- Li6TaNbO8 (P-1): HSE03 (remark: doubtful: it includes the strain energy of another functional's geometry) mixing energy relative to Li$_3$TaO$_4$ and Li$_3$NbO$_4$ in the C2/m structure 0.101 meV/atom
- K3Ag3SbAs (R3m): PBEsol cell volume per atom 28.4 Å³ per atom
- Y2Pt4InGa3 (P-4m2): r2SCAN unit-cell edge length a 4.103 Å, lattice constant c 11.26 Å
- (100)-oriented Co$_3$Ni surface (I4/mmm), 3.5 Å film: PBEsol+DMFT theoretical band gap 0.00 eV
- Ga$_2$STe (Cm), neutral Ga$_{S}$ (site 3 of 3), 36-atom cell, from the pure elements: HSE06+D3(BJ) (remark: doubtful: it includes the strain energy of another functional's geometry) formation energy 3.61 eV
- Pb$_2$SSe, two-dimensional crystal: GLLB-SC harmonic average of the effective mass of holes over crystal directions 0.305 m₀
- AgInS$_3$Ti, thin (010)-oriented layer, about 8 Å thick (on the ordered crystal's own axes), with Hg for the outermost In: r2SCAN density of electronic states g(E) within roughly 0.2 eV on either side of the Fermi level 0.332 states/eV per atom
- CI$_2$Y$_2$ (R-3m): vdW-DF2 theoretical band gap 0.55 eV
- AuCo$_2$Hf$_5$ (I4/mcm): SCAN+rVV10 density of electronic states g(E) within roughly 0.4 eV on either side of the Fermi level 0.873 states/eV per atom
- (001)-oriented AuBi$_4$Pd surface (P2$_1$/c), 10.2 Å film: r2SCAN E$_{surf}$ 0.35 J m-2
- Ba$_3$O$_6$Ti$_2$ (I4/mmm), neutral Vac$_{Ba}$ (9-fold site), 44-atom cell: r2SCAN mean radial displacement of the defect's first coordination shell (positive outward) 0.086 Å, greatest distance moved by any host atom 0.136 Å
- (101)-oriented In$_2$PdSn$_4$Sr$_2$ surface (I4/mmm), 11.4 Å film: vdW-DF-C09 density of electronic states g(E) within roughly 0.2 eV on either side of the Fermi level 0.502 states/eV per atom
- Al$_3$As$_6$Ga$_5$P$_2$ (Pm), neutral Vac$_{P}$ (next to 2 Al and 2 Ga), 32-atom cell, from the pure elements: PET-OMat-S+D3(BJ) (machine-learned potential) formation energy 3.41 eV
- (10-10)-oriented GaLaPt$_2$ surface (P6$_3$/mmc), 15.2 Å film: r2SCAN+SOC theoretical band gap 0.00 eV
- As$_3$BGa$_4$Sb$_2$ (Cm), Bi$_{Sb}$ (next to 2 B and 2 Ga), 1 in 10: HSE06 theoretical largest spacing between adjacent energy levels near the Fermi level 0.919 eV, theoretical HOMO-LUMO gap 0.919 eV
- Ge$_3$SnTe$_4$ (Pm), neutral Te$_{Ge}$ (site 2 of 3), 32-atom cell: LDA theoretical HOMO-LUMO gap 0.000 eV
- Al$_4$MnRh$_3$ (P4/mmm): r2SCAN density of electronic states g(E) within roughly 0.4 eV on either side of the Fermi level 0.339 states/eV per atom, near-E$_F$ spin polarization 3.88 %, maximum local spin moment 2.733 μB
- (010)-oriented Ag$_2$Si$_4$Y$_3$ surface (C2/m), 8.4 Å film: r2SCAN E$_{surf}$ 1.30 J m-2
- MoNbS$_8$TaZr (Pmm2): r2SCAN+D3(BJ) E$_{form}$ -1.28 eV/atom
- (100)-oriented As$_2$Co$_4$Hf surface (P4$_2$/mnm), 3.5 Å film: r2SCAN magnetization M 1.12 μ_B/atom
- GeSi$_3$Sn$_6$ (P1), neutral Vac$_{Si}$ (next to 1 Ge and 3 Si), 30-atom cell: PBEsol (remark: doubtful: a label or description may not fit the structure that was computed) mean radial displacement of the defect's first coordination shell (positive outward) -0.474 Å
- HP-clinoenstatite MgO$_3$Si, C$_{O}$ (4-fold site), 1 in 24: PBEsol (remark: doubtful) theoretical largest spacing between adjacent energy levels near the Fermi level 1.685 eV; vs expt.: undoped MgO3Si (enstatite, Pbca): band gap = 8.8 eV (300 K, normal-incidence specular reflectance)
- B2 CoGa (Pm-3m), W substituting for Ga, 1 in 16: PBEsol density of electronic states g(E) within roughly 0.4 eV on either side of the Fermi level 0.607 states/eV per atom, near-E$_F$ spin polarization 18.89 %, net magnetic moment of the simulation cell (spin only) 5.076 μB, maximum local spin moment 0.408 μB
- (110)-oriented Al$_2$Co$_3$Ti surface (P4/mmm), 4.1 Å film: PBEsol magnetization M 0.06 μ_B/atom
- L21 Co$_2$FeSi, Hf$_{Fe}$, 1 in 8: r2SCAN density of electronic states g(E) within roughly 0.4 eV on either side of the Fermi level 0.365 states/eV per atom, near-E$_F$ spin polarization -6.27 %, net magnetic moment of the simulation cell (spin only) 43.85 μB, maximum local spin moment 3.079 μB
- ScInO (R-3m), (10-11) surface, 8.9 Å film: r2SCAN mean nearest-neighbour (NN) spacing 2.309 Å, extent of the slab's atomic coordinates along the surface normal 7.595 Å, separation of the closest pair of atoms 2.020 Å
- Br$_3$Cd$_3$Sb (Pm), Ga$_{Cd}$ (site 1 of 3), 1 in 12: r2SCAN theoretical largest spacing between adjacent energy levels near the Fermi level 0.882 eV, theoretical HOMO-LUMO gap 0.000 eV
- MgZn4S4Te (R3m), (11-20) surface, 3.9 Å film: r2SCAN E$_{surf}$ 0.34 J m-2
- Cs4RuO4 (I4/m), (100) surface, 4.3 Å film: HISS (remark: not the ground state) electron affinity χ 1.09 eV
- AuGa$_4$Pd$_3$Sr$_2$ (P-4m2), Zn$_{Ga}$ (site 1 of 3), 1 in 16: r2SCAN energy of substitution 0.32 eV
- CaTaNO2 (I4/mcm): SOGGA harmonic average of the effective mass of holes over crystal directions 0.393 m₀
- CsH (P-6m2), neutral Li$_{i}$, 36-atom cell: r2SCAN greatest distance moved by any host atom 0.651 Å